Compound & Case & Functional & Remark & ¹¹⁵In nuclear quadrupole coupling constant (C_Q) [MHz] \\
\hline
a-InGaZnO$_4$ obtained at a quenching rate of 3 K ps⁻¹ & In atom (bonded to 6 O; 3.51 Å from the defect) at an O vacancy holding one H (charge -1; as H on metal; the missing O was bonded to 2 Ga and 2 Zn; nearest metals Zn at 1.3 Å, Zn at 1.6 Å, Ga at 2.3 Å, In at 2.8 Å and Ga at 3.2 Å) & HSE06 on r2SCAN geometries & such values missed their lab check, which had only other elements; a learned potential made the glass; it may ionize in a larger cell; metals trap two of the electrons, and in HSE06 such forms are almost never as stable as charge +1 & -240 \\